{"formula": "WSe2", "case": "PKA on the W sublattice, 2H polytype, bonded to 6 Se, 150-atom cell at 0 K, at r2SCAN+rVV10's lattice, kicked along [-0.32 1 -0.68 -0.47], 16° from pointing at a bonded neighbour, on a line that passes 0.7 Å from the Se atom 2.4 Å ahead, one trajectory after a recoil of 29.7 eV", "xc": "r2SCAN molecular dynamics", "number of vacant Se sites left": 0.00, "number of vacant W sites left": 0.00, "number of atoms left out of place (interstitial, shifted or on another element's site)": 2, "number of atoms that took a like atom's site": 0.00, "final distance of the struck atom from its site [Å]": 3.4}